Task: estimate the r²SCAN result for Sr4Ca2SSe3Te2 (space group C2/m).
Answer: calculated VBM–CBM gap 2.23 eV

Task: estimate the PBEsol result for a slab model of the (11-20) surface of Mg2PbS3 (magnesium lead sulfide) (approximately 8 Å thick, indexed in the ordered unit cell, with Sn on the outermost Pb sites).
Answer: mean distance to the closest neighbouring atom 2.494 Å, geometric thickness (center to center of the outermost atoms) 6.076 Å and shortest interatomic distance between a substituted site and the remainder of the film 2.608 Å

Task: estimate the LDA result for a neutral interstitial H atom in monoclinic In5P2AsSb2 (space group Cm) (30-atom supercell, elemental reference states) (remark: doubtful: it includes the strain energy of another functional's geometry).
Answer: defect formation energy 0.82 eV

Task: estimate the r²SCAN result for Bi substituting for Ta (site 1 of 2) in Ta2TiSiC4 (space group P3m1) (1 in 8).
Answer: lattice constant a 3.314 Å, c lattice constant 11.16 Å, average distance from the dopant site to its 4 nearest neighbors 2.324 Å and relative change in mean atomic volume 2.562 %

Task: estimate the r²SCAN result for Cu substituting for As (8-fold site) in NbAs2 (space group C2/m) (1 in 24).
Answer: substitution energy E_sub 2.61 eV

Task: estimate the HISS result for tetragonal intermetallic V5Ru2Fe (100) (space group I4/mmm) (4.1 Å thick film).
Answer: calculated VBM–CBM gap 0.00 eV

Q: What does HSE12s give for tetragonal MgIn5Se8 (magnesium indium selenide) (space group I-4m2)?
A: The near-Fermi-level density of states (DOS, window half-width ≈ 0.4 eV) is 0.196 states/eV per atom.

Task: estimate the optB86b-vdW result for the (110) surface of Rh8Cu (space group I4/mmm) (11.3 Å film).
Answer: near-Fermi-level density of states (DOS, window half-width ≈ 0.2 eV) 1.723 states/eV per atom

Q: What does HSEsol give for a neutral Mn vacancy (7-fold site) in MnSe (space group R-3m) (24-atom cell) (remark: not the ground state)?
A: The total magnetization of the cell is 53 Bohr magnetons and the maximum atom-resolved spin moment is 4.510 Bohr magnetons.

Q: What does HSE12s give for a neutral As interstitial in triclinic In2AlPAs2 (space group P1) (24-atom simulation cell)?
A: The calculated width of the largest electronic gap close to EF is 0.462 eV and the calculated E_LUMO − E_HOMO is 0.000 eV.

Q: What does r2SCAN+D3(BJ) give for Al at the Sn position in orthorhombic Cd3ZnSn2O8 (cadmium zinc tin oxide) (space group Imm2) (sublattice concentration 1/4)?
A: The maximum atom-resolved spin moment is 0.190 Bohr magnetons.

Task: estimate the r²SCAN result for the (010) surface plane of orthorhombic LaGaSe2 (lanthanum gallium selenide) (space group Pmc21) (11.6 Å thick film).
Answer: surface energy σ 0.81 J/m²

Task: estimate the LDA result for the (11-20) surface plane of rhombohedral Na4CdAs2 (sodium cadmium arsenide) (space group R-3m) (12.8 Å thick film).
Answer: VBM depth below vacuum 3.77 eV

Task: estimate the HSE06 result for monoclinic CaGe3S4 (space group Pm).
Answer: calculated width of the largest electronic gap close to EF 1.091 eV and calculated E_LUMO − E_HOMO 1.091 eV

Task: estimate the r²SCAN result for the (11-20) surface of CoO (space group P63mc) (8.6 Å film) (remark: not the ground state; doubtful).
Answer: WF 5.13 eV
When CoO (Fm-3m) is measured, the work function is 4.6 eV (photoemission spectroscopy).

Task: estimate the r²SCAN result for tetragonal intermetallic Rh2Pt (100) (space group I4/mmm) (5.4 Å thick film).
Answer: surface energy σ 2.50 J/m²

Task: estimate the LDA result for monoclinic GaSbO4 (gallium antimonate) (space group C2/m) (remark: doubtful: it includes the strain energy of another functional's geometry).
Answer: E_f -1.78 eV/atom

Q: What does PBEsol give for a neutral Sb vacancy (site 3 of 5) in Ga4AlSb5 (space group Cm) (30-atom cell)?
A: The mean radial shift ⟨Δr⟩ of the defect's first neighbours (negative if inward) is -0.523 Å and the maximum host-atom displacement is 0.888 Å.

Q: What does r²SCAN give for the (11-20) surface of CaVB4 (space group P6/mmm) (6.1 Å film)?
A: The surface energy σ is 2.32 J/m².

Task: estimate the optB88-vdW result for monoclinic BaSi2 (barium disilicide) (space group C2/m) (remark: doubtful: the average over energy may be far from the value at the Fermi level itself, and can even change the other way).
Answer: near-Fermi-level density of states (DOS, window half-width ≈ 0.4 eV) 0.388 states/eV per atom

Task: estimate the MACE-MPA-0 (machine-learned potential) result for tetragonal intermetallic Co8In (space group I4/mmm).
Answer: C44 111.4 GPa, ν_VRH 0.292, longitudinal wave velocity of the polycrystalline aggregate 5.565 km s⁻¹, shear sound speed (polycrystalline) 3.014 km s⁻¹ and elastic Debye temperature θD 437.3 K

Q: What does LDA give for a neutral Se interstitial in monoclinic NaCr5Se8 (sodium chromium selenide) (space group C2/m) (28-atom simulation cell)?
A: The total magnetization of the cell is 30 Bohr magnetons and the maximum atom-resolved spin moment is 3.392 Bohr magnetons.

Q: What does r2SCAN+rVV10 give for tetragonal Ba2CaCr2O6 (barium calcium chromium oxide) (space group I4/mmm)?
A: The maximum atom-resolved spin moment is 2.451 Bohr magnetons.

Task: estimate the SevenNet-l3i5 (machine-learned potential) result for monoclinic Mg3HfTi2N6 (magnesium hafnium titanium nitride) (space group C2/m).
Answer: E_f -1.40 eV/atom